Ta<sub>2</sub>W<sub>4</sub>Nb (R-3m); PBEsol; minimum optical phonon frequency ω<sub>min</sub> at the Γ point (imaginary modes negative): 129.0 cm^-1; e-ph resistivity at 300 K (I ∥ ab): 5.408 uOhm cm; phonon-limited resistivity along the c axis at 300 K: 5.710 uOhm cm; electron-phonon coupling strength λ: 0.229; electronic mean free path ℓ at 300 K: 16.82 nm
BaHOBr (P6<sub>3</sub>mc); r2SCAN; minimum optical phonon frequency ω<sub>min</sub> at the Γ point (imaginary modes negative): 23.63 cm^-1; average high-frequency dielectric constant: 2.842; direction-averaged n(0): 1.686; birefringence Δn (n<sub>e</sub> − n<sub>o</sub>): 0.002
Mg2CdBN3 (P63/mmc); PET-OMat-S (machine-learned potential); minimum optical phonon frequency ω<sub>min</sub> at the Γ point (imaginary modes negative): 38.68 cm^-1
ordered HgBe<sub>2</sub>S<sub>1.5</sub>Se<sub>1.5</sub> (P3m1); PBEsol; minimum optical phonon frequency ω<sub>min</sub> at the Γ point (imaginary modes negative): 24.69 cm^-1
NbMo<sub>2</sub>CrO<sub>6</sub> (R3), constrained to the VMo<sub>2</sub>CrO<sub>6</sub> lattice; r2SCAN (remark: doubtful); minimum optical phonon frequency ω<sub>min</sub> at the Γ point (imaginary modes negative): 184.0 cm^-1
hexagonal WSi<sub>2</sub> (P6<sub>4</sub>22); r2SCAN; minimum optical phonon frequency ω<sub>min</sub> at the Γ point (imaginary modes negative): 161.3 cm^-1
D022 VPd3 (I4/mmm), -2% biaxial strain in the (001) plane; PBEsol; minimum optical phonon frequency ω<sub>min</sub> at the Γ point (imaginary modes negative): 150.9 cm^-1
CsRhF<sub>6</sub> (R-3); PBEsol; minimum optical phonon frequency ω<sub>min</sub> at the Γ point (imaginary modes negative): 42.08 cm^-1
SrLaAuGa (F-43m); HSE06; minimum optical phonon frequency ω<sub>min</sub> at the Γ point (imaginary modes negative): 51.20 cm^-1
CaScS<sub>2</sub> (P4/mmm); PET-MAD-S 1.6 (machine-learned potential); minimum optical phonon frequency ω<sub>min</sub> at the Γ point (imaginary modes negative): 119.8 cm^-1
GeSc2STe3 (R3m), +0.5% biaxial strain in the (0001) plane; r2SCAN+rVV10; minimum optical phonon frequency ω<sub>min</sub> at the Γ point (imaginary modes negative): 35.34 cm^-1
Cs<sub>2</sub>K<sub>2</sub>ZnSb<sub>2</sub> (R-3m); LDA; minimum optical phonon frequency ω<sub>min</sub> at the Γ point (imaginary modes negative): 24.54 cm^-1